DFT results

With r²SCAN+rVV10, we obtain for a free-standing (101) film of 6 cation layers cut from tetragonal (P42/nmc) Hf0.5Zr0.5O2 (indexed on a 3.6 × 3.6 × 5.2 Å cell, Hf and Zr in alternate planes, bare, doped with 2 Sm for Hf and 1 O vacancy per 45 Å² cell, dopants in the middle layers) (remark: not checked against measurements; the doped film is only metastable) an average effective coordination number of Sm of 7.4, a mean samarium bond length ⟨d⟩ of 2.359 angstrom, a mean Sm Bader charge of 2.15 e, a distance between the two closest Sm atoms of 3.55 angstrom, a shortest Sm–vacancy distance d(Sm–V_O) of 4.07 angstrom and an avg. bond-vector change (far from dopants) of 0.14 angstrom.